DFT results

formula	case	theory	remark	⁶⁹Ga Fermi-contact hyperfine constant [MHz]	principal value of A(⁶⁹Ga) with the smallest magnitude [MHz]	intermediate-magnitude ⁶⁹Ga A-tensor principal component [MHz]	principal value of A(⁶⁹Ga) with the largest magnitude [MHz]
amorphous-phase Ga2O3	Ga atom (neighbours O at 1.83, 1.90, 2.00 and 2.03 Å; nearest metal Ga at 2.74 Å; 1.71 Å from the defect) at an O vacancy (charge +1; the missing O was bonded to 3 Ga; nearest metals Ga at 1.7 Å, Ga at 1.7 Å, Ga at 1.8 Å, Ga at 3.7 Å and Ga at 3.7 Å)	DFT-r2SCAN	not checked against measurements; a learned potential made the glass; this method's Ga and In couplings were 30 to 70% too small in two measured radicals; the isotropic part lacks core polarization; this form is never the stable one in HSE06	1115	1074	1076	1194